Computed values

At the DFT-PBE level, Al6As3Sb2P (space group Cm) (remark: doubtful: it includes the strain energy of another functional's geometry) shows an energy of mixing from Al2AsSb and Al2AsP in the R3m structure of 0.637 meV/atom.